optB88-vdW predicts that Li2BaCaP2 (space group P-3m1) has an elastic modulus C13 of 27.93 GPa, an elastic modulus C33 of 72.02 GPa, an elastic modulus C44 of 38.61 GPa, a Poisson's ratio (Hill) of 0.198, a longitudinal wave velocity of the polycrystalline aggregate of 5.486 km/s and an aggregate shear-wave velocity V_S of 3.366 km/s.